Calculated properties

Ag2HgSiSe3S (space group Cm, #8); HSE06 + spin-orbit coupling; undoped conductivity over relaxation time (best conducting, 600 K): 4.9e-05 ×10¹⁸ per Ω m s; undoped conductivity over relaxation time (best conducting, 900 K): 0.0050 ×10¹⁸ per Ω m s; undoped conductivity over relaxation time (second, 600 K): 2.7e-05 ×10¹⁸ per Ω m s; undoped conductivity over relaxation time (second, 900 K): 0.0026 ×10¹⁸ per Ω m s; undoped conductivity over relaxation time (third, 600 K): 2.4e-05 ×10¹⁸ per Ω m s; undoped conductivity over relaxation time (third, 900 K): 0.0025 ×10¹⁸ per Ω m s
BaCuSeF (space group P4/nmm, #129); r2SCAN + spin-orbit coupling; undoped conductivity over relaxation time (a, 900 K): 0.00031 ×10¹⁸ per Ω m s; undoped conductivity over relaxation time (c, 900 K): 5.9e-05 ×10¹⁸ per Ω m s
YNb3S6 (space group P63/mcm, #193); r2SCAN + spin-orbit coupling (remark: The undoped crystal's own electrons and holes change the coefficient by 10 μV/K or more up to 10¹⁸ per cm³ at 600 K and up to 10¹⁹ at 900 K, and the second set's often at heavier doping and lower temperature too. Those values hang on the gap, and on giving electrons and holes the same relaxation time. r2SCAN usually makes a gap too narrow. HSE06 gives these bands a gap of 0.85 eV); undoped conductivity over relaxation time (a, 300 K): 6.9e-05 ×10¹⁸ per Ω m s; undoped conductivity over relaxation time (a, 600 K): 0.029 ×10¹⁸ per Ω m s; undoped conductivity over relaxation time (a, 900 K): 0.29 ×10¹⁸ per Ω m s; undoped conductivity over relaxation time (c, 300 K): 0.00010 ×10¹⁸ per Ω m s; undoped conductivity over relaxation time (c, 600 K): 0.040 ×10¹⁸ per Ω m s; undoped conductivity over relaxation time (c, 900 K): 0.35 ×10¹⁸ per Ω m s
AgCd2AlO4 (space group I-42m, #121); r2SCAN + spin-orbit coupling (remark: The undoped crystal's own electrons and holes change the coefficient by 10 μV/K or more up to 10¹⁸ per cm³ at 300 K, up to 10²⁰ at 600 K and up to 10²⁰ at 900 K, and the second set's often at heavier doping and lower temperature too. Those values, of which some even have their sign reversed, hang on the gap, and on giving electrons and holes the same relaxation time. r2SCAN usually makes a gap too narrow. HSE06 gives these bands a gap of 1.34 eV); undoped conductivity over relaxation time (a, 300 K): 0.033 ×10¹⁸ per Ω m s; undoped conductivity over relaxation time (a, 600 K): 0.90 ×10¹⁸ per Ω m s; undoped conductivity over relaxation time (a, 900 K): 3.0 ×10¹⁸ per Ω m s; undoped conductivity over relaxation time (c, 300 K): 0.032 ×10¹⁸ per Ω m s; undoped conductivity over relaxation time (c, 600 K): 0.85 ×10¹⁸ per Ω m s; undoped conductivity over relaxation time (c, 900 K): 2.8 ×10¹⁸ per Ω m s
CuSnSbSe3 (space group P21/m, #11); r2SCAN + spin-orbit coupling (remark: The undoped crystal's own electrons and holes change the coefficient by 10 μV/K or more up to 10¹⁹ per cm³ at 600 K and up to 10²⁰ at 900 K, and the second set's often at heavier doping and lower temperature too. Those values, of which some even have their sign reversed, hang on the gap, and on giving electrons and holes the same relaxation time. r2SCAN usually makes a gap too narrow. HSE06 gives these bands a gap of 0.66 eV); undoped conductivity over relaxation time (best conducting, 300 K): 0.0023 ×10¹⁸ per Ω m s; undoped conductivity over relaxation time (best conducting, 600 K): 0.42 ×10¹⁸ per Ω m s; undoped conductivity over relaxation time (best conducting, 900 K): 2.8 ×10¹⁸ per Ω m s; undoped conductivity over relaxation time (second, 300 K): 0.0018 ×10¹⁸ per Ω m s; undoped conductivity over relaxation time (second, 600 K): 0.30 ×10¹⁸ per Ω m s; undoped conductivity over relaxation time (second, 900 K): 2.0 ×10¹⁸ per Ω m s
GeAsTe3 (space group P-31m, #162); r2SCAN + spin-orbit coupling (remark: The undoped crystal's own electrons and holes change the coefficient by 10 μV/K or more up to 10¹⁹ per cm³ at 600 K and up to 10²⁰ at 900 K, and the second set's often at heavier doping and lower temperature too. Those values, of which some even have their sign reversed, hang on the gap, and on giving electrons and holes the same relaxation time. r2SCAN usually makes a gap too narrow. HSE06 gives these bands a gap of 0.53 eV); undoped conductivity over relaxation time (300 K): 0.0033 ×10¹⁸ per Ω m s; undoped conductivity over relaxation time (600 K): 0.23 ×10¹⁸ per Ω m s; undoped conductivity over relaxation time (900 K): 1.2 ×10¹⁸ per Ω m s
ordered MgSnAs1.5P0.5 (space group C2, #5); r2SCAN + spin-orbit coupling; undoped conductivity over relaxation time (600 K): 4e-05 ×10¹⁸ per Ω m s; undoped conductivity over relaxation time (900 K): 0.0034 ×10¹⁸ per Ω m s
NbTe4 (space group P4/mcc, #124); r2SCAN + spin-orbit coupling (remark: The undoped crystal's own electrons and holes change the coefficient by 10 μV/K or more up to 10²¹ per cm³ at 300 K, up to 10²¹ at 600 K and up to 10²¹ at 900 K, and the second set's often at heavier doping and lower temperature too. Those values, of which some even have their sign reversed, hang on the overlap, and on giving electrons and holes the same relaxation time. r2SCAN can close a real gap. HSE06 gives these bands no gap); undoped conductivity over relaxation time (a, 300 K): 66 ×10¹⁸ per Ω m s; undoped conductivity over relaxation time (a, 600 K): 66 ×10¹⁸ per Ω m s; undoped conductivity over relaxation time (a, 900 K): 65 ×10¹⁸ per Ω m s; undoped conductivity over relaxation time (c, 300 K): 180 ×10¹⁸ per Ω m s; undoped conductivity over relaxation time (c, 600 K): 180 ×10¹⁸ per Ω m s; undoped conductivity over relaxation time (c, 900 K): 170 ×10¹⁸ per Ω m s
SrCaSi (space group Pnma); r2SCAN + spin-orbit coupling (remark: The undoped crystal's own electrons and holes change the coefficient by 10 μV/K or more up to 10¹⁸ per cm³ at 600 K and up to 10¹⁹ at 900 K, and the second set's often at heavier doping and lower temperature too. Those values, of which some even have their sign reversed, hang on the gap, and on giving electrons and holes the same relaxation time. r2SCAN usually makes a gap too narrow. HSE06 gives these bands a gap of 0.86 eV); undoped conductivity over relaxation time (a, 600 K): 0.0061 ×10¹⁸ per Ω m s; undoped conductivity over relaxation time (a, 900 K): 0.096 ×10¹⁸ per Ω m s; undoped conductivity over relaxation time (b, 600 K): 0.019 ×10¹⁸ per Ω m s; undoped conductivity over relaxation time (b, 900 K): 0.30 ×10¹⁸ per Ω m s; undoped conductivity over relaxation time (c, 600 K): 0.0041 ×10¹⁸ per Ω m s; undoped conductivity over relaxation time (c, 900 K): 0.074 ×10¹⁸ per Ω m s
Sc3OsC4 (space group C2/m); r2SCAN + spin-orbit coupling (remark: The undoped crystal's own electrons and holes change the coefficient by 10 μV/K or more up to 10²¹ per cm³ at 300 K, up to 10²¹ at 600 K and up to 10²¹ at 900 K, and the second set's often at heavier doping and lower temperature too. Those values hang on the overlap, and on giving electrons and holes the same relaxation time. r2SCAN can close a real gap. HSE06 gives these bands no gap); undoped conductivity over relaxation time (300 K): 140 ×10¹⁸ per Ω m s; undoped conductivity over relaxation time (600 K): 140 ×10¹⁸ per Ω m s; undoped conductivity over relaxation time (900 K): 140 ×10¹⁸ per Ω m s
AgAlP2Se6 (space group C2, #5); r2SCAN + spin-orbit coupling; undoped conductivity over relaxation time (best conducting, 900 K): 0.00072 ×10¹⁸ per Ω m s; undoped conductivity over relaxation time (second, 900 K): 0.00068 ×10¹⁸ per Ω m s; undoped conductivity over relaxation time (third, 900 K): 0.00022 ×10¹⁸ per Ω m s
AgPdO2 (space group P2/m, #10); r2SCAN + spin-orbit coupling (remark: The undoped crystal's own electrons and holes change the coefficient by 10 μV/K or more up to 10¹⁸ per cm³ at 300 K, up to 10²⁰ at 600 K and up to 10²¹ at 900 K, and the second set's often at heavier doping and lower temperature too. Those values, of which some even have their sign reversed, hang on the gap, and on giving electrons and holes the same relaxation time. r2SCAN usually makes a gap too narrow. HSE06 gives these bands a gap of 1.23 eV); undoped conductivity over relaxation time (best conducting, 300 K): 0.055 ×10¹⁸ per Ω m s; undoped conductivity over relaxation time (best conducting, 600 K): 1.7 ×10¹⁸ per Ω m s; undoped conductivity over relaxation time (best conducting, 900 K): 6.4 ×10¹⁸ per Ω m s; undoped conductivity over relaxation time (second, 300 K): 0.037 ×10¹⁸ per Ω m s; undoped conductivity over relaxation time (second, 600 K): 1.1 ×10¹⁸ per Ω m s; undoped conductivity over relaxation time (second, 900 K): 4.1 ×10¹⁸ per Ω m s
ordered AgSn0.5Si0.5Te2 (space group Fmm2, #42); HSE06 + spin-orbit coupling; undoped conductivity over relaxation time (600 K): 0.0058 ×10¹⁸ per Ω m s; undoped conductivity over relaxation time (900 K): 0.10 ×10¹⁸ per Ω m s
BaZnTiSe4 (space group P4/nbm, #125); r2SCAN + spin-orbit coupling; undoped conductivity over relaxation time (a, 900 K): 2.8e-05 ×10¹⁸ per Ω m s; undoped conductivity over relaxation time (c, 900 K): 6.6e-05 ×10¹⁸ per Ω m s
GeSbTe3 (space group R-3, #148); r2SCAN + spin-orbit coupling (remark: The undoped crystal's own electrons and holes change the coefficient by 10 μV/K or more up to 10¹⁸ per cm³ at 300 K, up to 10¹⁹ at 600 K and up to 10²⁰ at 900 K, and the second set's often at heavier doping and lower temperature too. Those values, of which some even have their sign reversed, hang on the gap, and on giving electrons and holes the same relaxation time. r2SCAN usually makes a gap too narrow. HSE06 gives these bands a gap of 0.34 eV); undoped conductivity over relaxation time (300 K): 0.017 ×10¹⁸ per Ω m s; undoped conductivity over relaxation time (600 K): 0.41 ×10¹⁸ per Ω m s; undoped conductivity over relaxation time (900 K): 1.5 ×10¹⁸ per Ω m s
LuIrSi (space group Pnma, #62); HSE06 + spin-orbit coupling; undoped conductivity over relaxation time (a, 300 K): 37 ×10¹⁸ per Ω m s; undoped conductivity over relaxation time (a, 600 K): 40 ×10¹⁸ per Ω m s; undoped conductivity over relaxation time (a, 900 K): 43 ×10¹⁸ per Ω m s; undoped conductivity over relaxation time (b, 300 K): 89 ×10¹⁸ per Ω m s; undoped conductivity over relaxation time (b, 600 K): 91 ×10¹⁸ per Ω m s; undoped conductivity over relaxation time (b, 900 K): 95 ×10¹⁸ per Ω m s
CuPt-ordered In2AsP (space group R3m); HSE06 + spin-orbit coupling; undoped conductivity over relaxation time (600 K): 0.0019 ×10¹⁸ per Ω m s; undoped conductivity over relaxation time (900 K): 0.042 ×10¹⁸ per Ω m s
TlBiS2 (space group R-3m, #166); r2SCAN + spin-orbit coupling (remark: The undoped crystal's own electrons and holes change the coefficient by 10 μV/K or more up to 10¹⁸ per cm³ at 300 K, up to 10¹⁹ at 600 K and up to 10¹⁹ at 900 K, and the second set's often at heavier doping and lower temperature too. Those values, of which some even have their sign reversed, hang on the gap, and on giving electrons and holes the same relaxation time. r2SCAN usually makes a gap too narrow. HSE06 gives these bands a gap of 0.27 eV); undoped conductivity over relaxation time (300 K): 0.043 ×10¹⁸ per Ω m s; undoped conductivity over relaxation time (600 K): 0.37 ×10¹⁸ per Ω m s; undoped conductivity over relaxation time (900 K): 1.3 ×10¹⁸ per Ω m s
ZnIn2Te4 (space group P-42m); r2SCAN + spin-orbit coupling (remark: The undoped crystal's own electrons and holes change the coefficient by 10 μV/K or more up to 10¹⁸ per cm³ at 900 K, and the second set's often at heavier doping and lower temperature too. Those values hang on the gap, and on giving electrons and holes the same relaxation time. r2SCAN usually makes a gap too narrow. HSE06 gives these bands a gap of 1.23 eV); undoped conductivity over relaxation time (600 K): 0.00045 ×10¹⁸ per Ω m s; undoped conductivity over relaxation time (900 K): 0.020 ×10¹⁸ per Ω m s
SbSiTe3 (space group R-3); r2SCAN + spin-orbit coupling (remark: The undoped crystal's own electrons and holes change the coefficient by 10 μV/K or more up to 10¹⁸ per cm³ at 600 K and up to 10¹⁹ at 900 K, and the second set's often at heavier doping and lower temperature too. Those values hang on the gap, and on giving electrons and holes the same relaxation time. r2SCAN usually makes a gap too narrow. HSE06 gives these bands a gap of 0.66 eV); undoped conductivity over relaxation time (a, 300 K): 6.9e-05 ×10¹⁸ per Ω m s; undoped conductivity over relaxation time (a, 600 K): 0.029 ×10¹⁸ per Ω m s; undoped conductivity over relaxation time (a, 900 K): 0.29 ×10¹⁸ per Ω m s; undoped conductivity over relaxation time (c, 300 K): 3.2e-05 ×10¹⁸ per Ω m s; undoped conductivity over relaxation time (c, 600 K): 0.013 ×10¹⁸ per Ω m s; undoped conductivity over relaxation time (c, 900 K): 0.15 ×10¹⁸ per Ω m s
beta-AuSe (space group C2/m); r2SCAN + spin-orbit coupling (remark: The undoped crystal's own electrons and holes change the coefficient by 10 μV/K or more up to 10²⁰ per cm³ at 300 K, up to 10²⁰ at 600 K and up to 10²⁰ at 900 K, and the second set's often at heavier doping and lower temperature too. Those values, of which some even have their sign reversed, hang on the overlap, and on giving electrons and holes the same relaxation time. r2SCAN can close a real gap. HSE06 gives these bands a gap of 0.15 eV); undoped conductivity over relaxation time (best conducting, 300 K): 11 ×10¹⁸ per Ω m s; undoped conductivity over relaxation time (best conducting, 600 K): 19 ×10¹⁸ per Ω m s; undoped conductivity over relaxation time (best conducting, 900 K): 27 ×10¹⁸ per Ω m s; undoped conductivity over relaxation time (second, 300 K): 8.5 ×10¹⁸ per Ω m s; undoped conductivity over relaxation time (second, 600 K): 15 ×10¹⁸ per Ω m s; undoped conductivity over relaxation time (second, 900 K): 23 ×10¹⁸ per Ω m s
Cu2MgSnTe4 (space group I-4, #82); HSE06 + spin-orbit coupling; undoped conductivity over relaxation time (a, 300 K): 4.9e-05 ×10¹⁸ per Ω m s; undoped conductivity over relaxation time (a, 600 K): 0.027 ×10¹⁸ per Ω m s; undoped conductivity over relaxation time (a, 900 K): 0.29 ×10¹⁸ per Ω m s; undoped conductivity over relaxation time (c, 300 K): 3.9e-05 ×10¹⁸ per Ω m s; undoped conductivity over relaxation time (c, 600 K): 0.020 ×10¹⁸ per Ω m s; undoped conductivity over relaxation time (c, 900 K): 0.21 ×10¹⁸ per Ω m s
Ta2Co2AlSb (space group I-42d, #122); HSE06 + spin-orbit coupling; undoped conductivity over relaxation time (600 K): 2.4e-05 ×10¹⁸ per Ω m s; undoped conductivity over relaxation time (900 K): 0.0035 ×10¹⁸ per Ω m s
ordered Sr1.25Ca0.75Si (space group Pm, #6); HSE06 + spin-orbit coupling; undoped conductivity over relaxation time (best conducting, 600 K): 0.0037 ×10¹⁸ per Ω m s; undoped conductivity over relaxation time (best conducting, 900 K): 0.10 ×10¹⁸ per Ω m s; undoped conductivity over relaxation time (second, 600 K): 0.0016 ×10¹⁸ per Ω m s; undoped conductivity over relaxation time (second, 900 K): 0.038 ×10¹⁸ per Ω m s; undoped conductivity over relaxation time (third, 600 K): 0.00084 ×10¹⁸ per Ω m s; undoped conductivity over relaxation time (third, 900 K): 0.026 ×10¹⁸ per Ω m s